{"formula": "Mg2Ag7InSb2", "sg": "Cmmm", "xc": "r2SCAN", "worst-axis resistivity scaling figure of merit ρ0 × λ [×10⁻¹⁶ Ω m²]": 36.6}
{"formula": "TiTeSe", "sg": "C2/m", "xc": "r²SCAN+rVV10", "plasma energy [eV]": 1.83, "square root of the mean-square Fermi velocity [×10⁵ m/s]": 3.53, "electrical resistivity times electron MFP [×10⁻¹⁶ Ω m²]": 57.3, "minimum plasma energy ħω_p [eV]": 0.75, "highest plasma frequency ωp in any direction [eV]": 2.23, "resistivity scaling figure of merit ρλ for the best axis [×10⁻¹⁶ Ω m²]": 40.1}
{"formula": "Y2NiCu3Ge4", "sg": "P-4m2", "xc": "r2SCAN", "mean Bader atomic volume of yttrium [Å^3]": 15.6, "mean Bader atomic volume of nickel [Å^3]": 14.6, "mean Bader atomic volume of copper [Å^3]": 14.7, "mean Bader atomic volume of germanium [Å^3]": 18.9}
{"formula": "C10H14N3NaO5S", "sg": "P-1", "xc": "r²SCAN+rVV10", "C 2p electron count per atom (filled states)": 2.6, "centre of gravity of the occupied C 2p states with respect to the top of the valence band [eV]": -5.57, "O 2p electron count per atom (filled states)": 4.8, "centre of gravity of the occupied O 2p states with respect to the top of the valence band [eV]": -4.12, "N 2p electron count per atom (filled states)": 3.6, "centre of gravity of the occupied N 2p states with respect to the top of the valence band [eV]": -5.64}
{"formula": "Fr2CeAgI6", "sg": "Fm-3m", "xc": "r²SCAN+U shifted to the HSE06 gap", "long-wavelength refractive index": 1.87, "electronic contribution to the dielectric constant": 3.49, "real refractive index (589 nm)": 1.91, "constringence": 28, "energy at which direct absorption first reaches 1 per micrometre [eV]": 4.44, "computed onset–gap separation (E_onset − E_gap) [eV]": 0.65}
{"formula": "Au6GaGe2", "sg": "C2/m", "xc": "r2SCAN", "total DOS at the Fermi energy calculated with SOC [per eV per atom]": 0.38}
{"formula": "PdCu2Zn3", "sg": "P4/mmm", "xc": "r2SCAN", "Vzz(Pd) [×10²¹ V/m²]": 1.79, "asymmetry parameter of the electric field gradient at Pd": 0.00, "magnitude of the Pd quadrupole coupling constant [MHz]": 28.5, "maximum palladium nuclear quadrupole resonance (NQR) frequency [MHz]": 8.56, "Vzz(Cu) [×10²¹ V/m²]": -0.36, "asymmetry parameter of the electric field gradient at Cu": 0.00}
{"formula": "K3Cd2ZnF9", "sg": "P-3m1", "xc": "HSE06", "computed minimum direct energy gap [eV]": 5.81, "bandgap calculated with spin–orbit coupling (SOC) [eV]": 5.40}